According to HISS, a (010)-oriented ScTa2Ru surface (Immm) (6.7 Å thick film) (remark: doubtful: it includes the strain energy of another functional's geometry) has a surface energy of 2.50 J/m^2.

At the hybrid DFT (HSE06) level, a (100)-oriented SrPdNiGa5 surface (Imm2) (10.0 Å thick film) (remark: doubtful: it includes the strain energy of another functional's geometry) shows a surface energy of 1.05 J/m^2.